YNbSi (100) (space group P4/nmm), 11.9-Å-thick slab; r²SCAN+D3(BJ); electronic DOS in a window of about ±0.2 eV centered on the Fermi energy 0.924 states/eV per atom
Nb$_{2}$Au, (100) film, ca. 8 Å thick, outermost niobium exchanged for zirconium; r²SCAN (remark: doubtful: the average over energy may be far from the value at the Fermi level itself, and can even change the other way); electronic DOS in a window of about ±0.2 eV centered on the Fermi energy 0.929 states/eV per atom